Formula  System  Theory  Sc-C distance (bond that the reaction breaks) [Å]  Sc-C Mayer bond order (bond that the reaction breaks)  Al-C distance (bond that the reaction breaks) [Å]  Al-C Mayer bond order (bond that the reaction breaks)  Sc-C distance (bond that the reaction forms) [Å]  Sc-C Mayer bond order (bond that the reaction forms)
product complex of the gas-phase ligand exchange Sc(MeCp)3 + Al(CH3)3 → Sc(MeCp)2(CH3) + Al(MeCp)(CH3)2  spin-zero state  ωB97X-D3(BJ)  4.32  0.00  2.08  0.67  2.42  0.53